Computed values

With r2SCAN, we obtain for Zr4CN (space group Imma) (remark: the magnetic order is undecided) a total magnetic moment per atom of 0.07 μB per atom.

Calculations on Er4GeTe3 (space group Cmmm) with r2SCAN (remark: 4f moments left out) yield a total magnetic moment per atom of 0.00 μB per atom.

With r²SCAN+rVV10, we obtain for Mg2CdZn2Se5 (space group Imm2, No. 44) a total magnetic moment per atom of 0.00 μB per atom.

Calculations on wurtzite indium antimonide (space group P6_3mc, No. 186) with r²SCAN+rVV10 yield a total magnetic moment per atom of 0.00 μB per atom.

Calculations on CaNiSi2 (space group Cmcm, No. 63) with r2SCAN yield a total magnetic moment per atom of 0.00 μB per atom.

Calculations on Na2InTi(PO4)3 (space group Cc) with r2SCAN yield a total magnetic moment per atom of 0.00 μB per atom.

Calculations on Li2V4O11 (space group C2/m) with r²SCAN+D4 yield a total magnetic moment per atom of 0.00 μB per atom.

Calculations on LaPdSiH (space group P-6m2, No. 187) with r2SCAN yield a total magnetic moment per atom of 0.00 μB per atom.